First-principles data

transition-state theory on RPBE//r2SCAN+rVV10 gives the reaction MoCl5 → MoCl4* + Cl* (dissociative adsorption) on adsorbate-free Ru(0001) (1.01 nm² cell) (remark: r2SCAN+rVV10 missed its lab check on barriers) a log10 of the rate coefficient in s⁻¹ for crossing the barrier out of the adsorbed state at 100 °C of 11.3, a log10 of the rate coefficient in s⁻¹ for crossing the barrier out of the adsorbed state at 200 °C of 11.7, a log10 of the rate coefficient in s⁻¹ for crossing the barrier out of the adsorbed state at 300 °C of 11.9 and a log10 of the rate coefficient in s⁻¹ for crossing the barrier out of the adsorbed state at 400 °C of 12.0.
r2SCAN+rVV10 predicts that a freestanding HfO$_2$ membrane with (011) faces and 8 cation layers, derived from the polar oIII polymorph (Pca2_1) (polar axis c, with 1 × (O replaced by N on the positive face and O replaced by F on the negative face) per 37 Å² cell) (remark: not checked against measurements) has a bond length averaged over cation layer 7 counting inward from the face toward which the polarization points of 2.133 Å and a bond length averaged over cation layer 8 counting inward from the face toward which the polarization points of 2.073 Å.
r2SCAN+rVV10//rev-vdW-DF2 gives the SiH$_4$* + I* -> SiH$_3$* + HI* step on the Si-terminated tetragonal MoSi$_2$(112) slab (remark: the same calculation in rev-vdW-DF2 missed its lab check) a reaction barrier referenced to the separately adsorbed reactants of 1.14 eV.
r2SCAN on HSE06 geometries gives a nearest-neighbor $\mathrm{V_{O}}$–$\mathrm{N_{O}}$ pair in sinoite (disilicon dinitride oxide) (charge 0, spin 1/2, about Cs symmetry, nucleus: Si with 3 N at 1.75 to 1.77 Å, 3.02 Å from the atom with the most spin, mean of 2 alike) a Voronoi spin population of the atom of -0.002 electrons.
rev-vdW-DF2//r2SCAN+rVV10 gives the etch step (*Ge)SiF3 + F(g) → *Ge• + SiF4(g) (F• breaking the last Si-Ge back bond, from the Si side; once the site has reacted with 2 F2) on Si$_{0.5}$Ge$_{0.5}$(100)-(2×1), with one F on each dimer atom (at a site where one Si atom starts bonded to F at 1.56, F at 1.59, F at 1.59, Ge at 2.36 Å, 1.22 nm² cell) (remark: not checked against measurements; one random arrangement of the alloy) a reaction energy from the separated reactants to the separated products of -4.60 eV.
r2SCAN meta-GGA gives an O atom (bonded to 1 Ga and 3 Zn; 3.52 Å from the defect) at an O vacancy holding one H (charge -1; as H on metal; the missing O was bonded to 1 In and 2 Zn; nearest metals In at 1.7 Å, Zn at 1.8 Å, Zn at 1.9 Å, Zn at 2.5 Å and Zn at 3.2 Å) in underdense amorphous InGaZnO$_4$ of density 5.24 g/cm³ (remark: not checked against measurements; a learned potential made the glass; metals trap two of the electrons, and in HSE06 such forms are almost never as stable as charge +1; without the cell's charged background, about 0.2 eV higher per unit of positive charge; with the core hole its sign may differ) an initial-state O 1s core-level binding energy shift relative to the O average in the defect-free film of -0.18 eV and an O 1s BE shift (initial state only, same atom, defective minus pristine) of -0.10 eV.
ωB97M-V without VV10//ωB97X-D3(BJ) gives gaseous Hf(SiH3)Cl3 (name: trichloro(silyl)hafnium) a permanent electric dipole moment of 0.59 D.
HSE06 on r2SCAN geometries gives a Zn atom (bonded to 4 O; 3.85 Å from the defect) at interstitial H (charge -1; as H on metal; nearest metals In at 1.8 Å, In at 2.1 Å, Zn at 2.3 Å, In at 3.2 Å and In at 3.3 Å) in amorphous In-Ga-Zn oxide (In:Ga:Zn = 5:1:3) (remark: such values missed their lab check; a learned potential made the glass; usually not the lowest form at this charge; includes a lasting rearrangement of the glass; the sign means little, as η is near 1) a nuclear quadrupole coupling constant C_Q of ⁶⁷Zn of -43.6 MHz.
B2GP-PLYP-D3(BJ)//ωB97X-D3(BJ) gives the gas-phase reaction e + ZrHCl$_3$ → ZrCl$_3$ + H⁺ + 2e (remark: not checked against measurements) a thermodynamic threshold energy at 0 K of 16.43 eV.
ωB97X-D3(BJ) predicts that the transition structure for formation of NbHCl$_4$ and Al(CH$_3$)$_2$Cl via gas-phase ligand exchange of NbCl$_5$ with AlH(CH$_3$)$_2$ (singlet path, step 2 of 2) has a r(Al–Cl) for the bond made in the reaction of 2.22 Å and an Al-Cl Mayer bond order (bond formed by the reaction) of 0.74.
PBE0-D3(BJ)//ωB97X-D3(BJ) gives the gas-phase dissociative electron attachment e⁻ + OiPr → MeCHO + CH3⁻ (parent molecule: isopropoxyl radical) (remark: not checked against measurements) a thermodynamic threshold energy at 0 K of 0.48 eV.
optB88-vdW//r2SCAN+rVV10 gives the reaction [C4H9S]* + Ru(tmm)(CO)3 → [C4H9S]Ru(tmm)(CO)2* + CO (Ru(tmm)(CO)3 = tricarbonyl(trimethylenemethane)ruthenium) at a full inhibitor layer of butanethiol (bound by BuSH + OH* → C4H9S* + H2O; 2.7 per nm²) on amorphous TiO$_2$ with 4.1 OH/nm² (1.46 nm² cell) (remark: not checked against measurements; one patch of a glass that a learned potential made) a reaction energy to the adsorbed products, relative to the separated reactants of 0.24 eV and a reaction energy from the separated reactants to the separated products of 0.26 eV.